Simulation summary

r2SCAN meta-GGA gives HfNi4Ga3 (P4/mmm) a theoretical energy gap of 0.00 eV.
r2SCAN meta-GGA gives TlPb2InF8 (P2/m) a theoretical energy gap of 3.59 eV.
HSE06 hybrid DFT predicts that Cu3AlTe4 (I-42m) has a theoretical energy gap of 0.00 eV.
HSE06 hybrid DFT gives Tc2O5F4 (P21/c) a theoretical energy gap of 3.48 eV.
r2SCAN+rVV10 predicts that Ca2YHfSb4 (P2/m) has a theoretical energy gap of 0.00 eV.
r2SCAN+rVV10 predicts that La3P2S (P-3m1) has a theoretical energy gap of 0.00 eV.
r2SCAN meta-GGA gives Pt5Cu7 (C222) a theoretical energy gap of 0.00 eV.
r2SCAN meta-GGA gives ScHf2Co2 (P4/mbm) a theoretical energy gap of 0.00 eV.
HSE06 hybrid DFT gives Ce3NS3 (Pnma) a theoretical energy gap of 1.32 eV.
r2SCAN+rVV10 predicts that CsNaTcCl6 (P-31c) has a theoretical energy gap of 2.21 eV.
HSE06 hybrid DFT predicts that MgMn(CO3)2 (R-3) has a theoretical energy gap of 5.65 eV.
HSE06 hybrid DFT predicts that OsOF4 (P212121) has a theoretical energy gap of 2.51 eV.
HSE06 hybrid DFT gives Ba2SmUO6 (I4/m) (remark: 4f levels left out) a theoretical energy gap of 3.95 eV.
HSE06 hybrid DFT gives CsRbGeTeS2 (C2/m) a theoretical energy gap of 2.52 eV.
HSE06 hybrid DFT predicts that Sm3ONSe2 (C2/m) (remark: 4f levels left out) has a theoretical energy gap of 2.85 eV.
HSE06 hybrid DFT gives Cr2ZrO8 (P-3m1) a theoretical energy gap of 3.33 eV.